Rb2LiNF6 in Fm-3m, cubic | HSE | mean electron mass: 1.67 electron masses
LaClAt2 in R3m, rhombohedral, biaxially strained by +2% in the (0001) plane | HSE06+D3 | mean electron mass: 0.76 electron masses
KIrS2 in P63/mmc | WC | mean electron mass: 0.40 electron masses
ZrSnSe2S2 in P-4, tetragonal, pressure: 6 GPa | r²SCAN | mean electron mass: 0.50 electron masses
Ba3SSe2 in Immm, orthorhombic, sheared by +4.5% between the [001] and [100] axes | GGA-PBEsol (remark: doubtful) | mean electron mass: 0.41 electron masses
SrAg2SnS3Se in P21, monoclinic | r²SCAN | mean electron mass: 0.29 electron masses
magnesium tetraboride (MgB4) in Pnma, orthorhombic | MS-PBEl | mean electron mass: 0.45 electron masses
RbNa2VO4 in I-42m, tetragonal, at the lattice parameters of KNa2VO4 | HSE | mean electron mass: 1.99 electron masses